First-principles data

Crystal	Symmetry	System	Theory	Remark	Result
hydroxylated monoclinic HfO2(-111), with 2.3 terminal OH and 2.3 bridging OH per nm²	-	O atom (in GaHO; bonded to H and Ga, and to Hf of the surface) of the adsorbed product of the step O-H* + O-Ga(OH)2* → (O)2Ga(OH)* + H2O (earlier: GaMe3 binds at O-H and loses Me as CH4, then H2O replaces the grafted group's Me with OH, releasing CH4 (twice)), coverage 0.76 per nm²	HSE06 ΔSCF on r2SCAN+rVV10 geometries	not checked against measurements; the product may have lower forms	O 1s BE shift from O with 2 bonded H neighbors in H2O vapor -2.52 eV
amorphous Ga-Zn oxide (Ga:Zn = 2:1)	-	O atom (neighbours Ga at 1.86 Å (which has 5 O), Ga at 1.87 Å (4 O), Zn at 1.94 Å (3 O); 2.48 Å from the defect) at an O vacancy with one H 2.8 Å away (charge -1; as H on metal; the missing O was bonded to 2 Ga and 1 Zn; the metals nearest to the vacant site are Ga at 1.5 Å, Ga at 1.5 Å, Zn at 2.6 Å, Ga at 3.5 Å and Zn at 3.5 Å)	LAK ΔSCF on r2SCAN geometries	not checked against measurements; a learned potential made the glass; metals trap two of the electrons; without the cell's charged background, about 0.2 eV higher per unit of positive charge	O 1s core-level shift (CLS) from the mean O binding energy in the pristine film -0.77 eV
amorphous InGaZnO_x (In/Ga/Zn molar ratio 1/1/2)	-	O atom (of a hydroxyl; neighbours Zn at 1.99 Å (which has 4 O), Zn at 2.14 Å (5 O), In at 2.26 Å (5 O); H at 0.989 Å; 0.99 Å from the defect) at interstitial H (charge -1; as a hydroxyl; nearest metals Zn at 2.5 Å, Zn at 2.6 Å, Zn at 2.6 Å, Zn at 2.6 Å and In at 2.7 Å)	r2SCAN ΔSCF	a learned potential made the glass; it may ionize in a larger cell; metals trap two of the electrons, and in HSE06 such forms are almost never as stable as charge +1; includes a lasting rearrangement of the glass; without the cell's charged background, about 0.2 eV higher per unit of positive charge	O 1s core-level shift (CLS) from the mean O binding energy in the pristine film 0.55 eV
zincblende indium phosphide	-	(O(P)–O(P)) defect complex, charge 0, atom: O with 4 In at 2.20 to 2.70 Å, part of the defect	PBEsol ΔSCF on r2SCAN geometries	such values missed their lab check; one k-point can split like atoms by about 0.3 eV	O 1s core-level shift with respect to O_P in the +1 charge state -0.72 eV
clean amorphous InGaZnO4	-	O atom (bonded to C, and to Zn of the surface) of intact adsorbed dicobalt hexacarbonyl tert-butylacetylene, adsorption density 0.86 nm⁻²	PBEsol ΔSCF on r2SCAN+rVV10 geometries	not checked against measurements; one small patch, and a learned potential made the glass	core-level O 1s binding-energy shift (relative to O bonded to C in gaseous CCTBA) 0.04 eV
amorphous InGaZnO_x (In/Ga/Zn molar ratio 4/1/1)	-	O atom (of a hydroxyl; neighbours In at 2.14 Å (which has 5 O), Zn at 2.21 Å (4 O), In at 2.27 Å (6 O); H at 0.984 Å; 0.98 Å from the defect) at interstitial H (charge -1; as a hydroxyl; nearest metals In at 2.4 Å, Ga at 2.5 Å, In at 2.5 Å, In at 2.6 Å and Zn at 2.7 Å)	r2SCAN ΔSCF	a learned potential made the glass; it may ionize in a larger cell; metals trap two of the electrons, and in HSE06 such forms are almost never as stable as charge +1; includes a lasting rearrangement of the glass; without the cell's charged background, about 0.2 eV higher per unit of positive charge	O 1s core-level shift (CLS) from the mean O binding energy in the pristine film 1.92 eV
HfO2/SiO2 (IL)/Si(001)	-	O atom (bonded to 1 Si at 1.56 Å and 1 Hf at 2.00 Å with an angle of 126°; 4.0 Å from the defect's centre; 0.1 Å into the amorphous HfO2 from the SiO2/HfO2 interface nearest the channel's upper face) at an O vacancy (charge 0; 3.5 Å into the amorphous HfO2 from the SiO2/HfO2 interface nearest the channel's upper face) in a stack	PBEsol ΔSCF on HSE06 geometries	atoms' shifts narrowly missed their lab check; one small model of the interface; includes this model's interface dipole	O 1s core-level shift (CLS) referenced to the mean binding energy within the a-SiO2 on the channel's upper side in the absence of the defect -1.56 eV; initial-state ΔEB of O 1s relative to the mean line in amorphous SiO2 on the channel's upper surface without the defect -1.09 eV; final-state (screening) part of the O 1s shift relative to the mean line inside the amorphous SiO2 on the channel's upper face without the defect -0.47 eV
amorphous InGaZnO_x (In/Ga/Zn molar ratio 2/3/1)	-	O atom (of a hydroxyl; neighbours Ga at 1.88 Å (which has 4 O), In at 2.22 Å (5 O); H at 0.978 Å; 0.98 Å from the defect) at interstitial H (charge +1; as a hydroxyl; nearest metals Ga at 2.3 Å, Zn at 2.5 Å, In at 2.6 Å, Ga at 3.0 Å and In at 3.2 Å)	HSE06 ΔSCF on r2SCAN geometries	a learned potential made the glass; without the cell's charged background, about 0.2 eV higher per unit of positive charge	O 1s core-level shift (CLS) from the mean O binding energy in the pristine film 1.79 eV
hexagonal La2O3	P-3m1	Zr on La's site next to interstitial H, charge +2, on the O site with 4 La at 2.37 to 2.45 Å, atom: O with 1 H at 0.99 Å, 5 La at 2.54 to 2.96 Å and 2 O at 2.64 to 2.88 Å, 1.0 Å from the defect	HSE06 ΔSCF on r2SCAN geometries	such values missed their lab check	O 1s binding energy shift with respect to the corresponding site in the pristine bulk 2.46 eV; ΔEB(O 1s) relative to the perfect-crystal O site average 2.19 eV
amorphous In-Ga-Zn oxide (In:Ga:Zn = 1:3:6)	-	O atom (neighbours Ga at 1.90 Å (which has 4 O), Zn at 1.99 Å (4 O), Zn at 2.07 Å (4 O), Zn at 2.10 Å (4 O); 2.2 Å from the defect) at an O vacancy (charge +2; the missing O was bonded to 2 Ga and 1 Zn; nearest metals Ga at 2.0 Å, Zn at 2.5 Å, Zn at 3.1 Å, Ga at 3.2 Å and Zn at 3.4 Å)	r2SCAN ΔSCF	not checked against measurements; a learned potential made the glass; includes a lasting rearrangement of the glass; without the cell's charged background, about 0.2 eV higher per unit of positive charge	O 1s core-level shift (CLS) from the mean O binding energy in the pristine film 0.93 eV
amorphous InGaZnO_x (In/Ga/Zn molar ratio 2/1/3)	-	O atom (neighbours Ga at 1.90 Å (which has 4 O), Zn at 2.00 Å (4 O), Zn at 2.08 Å (4 O), In at 2.45 Å (6 O), Zn at 2.50 Å (5 O)), defect-free, melt-quenched sample 4	LAK ΔSCF on r2SCAN geometries	not checked against measurements; a learned potential made the glass	O 1s core-level shift (CLS) from the mean O binding energy in the pristine film 0.49 eV
amorphous Hf0.5Zr0.5O2 on an amorphous SiO2 substrate	-	O atom (bonded to 3 Zr at 2.02 to 2.20 Å; 2.1 Å from the defect's centre; 5.1 Å into the amorphous Hf0.5Zr0.5O2 from the interface) at an O vacancy (charge +2; 5.6 Å into the amorphous Hf0.5Zr0.5O2 from the interface) in a stack	r2SCAN ΔSCF on HSE06 geometries	atoms' shifts narrowly missed their lab check; one small model of the interface; includes a wider rearrangement of the stack	defect-induced shift in the O 1s binding energy of the same atom 0.39 eV